Computed values

According to LDA, the Mn-doped Σ3 (112)[1-10] symmetric tilt grain boundary of fcc Cu (substituting for Cu, 3.19 solute atoms per nm²) has a Mn solute magnetic moment of 3.49 μ_B.